DFT results

We ran HSEsol on MnAu₈Cu₂ (C2/m, No. 12) and found that its computed band gap is 0.00 eV.
We ran mBJ on Cd₂Sn₂AsSb₃ (C2, No. 5) (-2.25% biaxial strain parallel to (100), zero out-of-plane strain) and found that its computed band gap is 0.29 eV.
When In₄Sn₃PbTe₄ (Pm, No. 6) (lattice fixed to that of In₄PbGe₃Te₄) is calculated with HSE06+D3(BJ), the computed band gap is 0.20 eV.
We ran TM on Hf4TiAl3 (Fmmm) (+4.5% biaxial strain in the (001) plane, other dimensions held) and found that its computed band gap is 0.00 eV.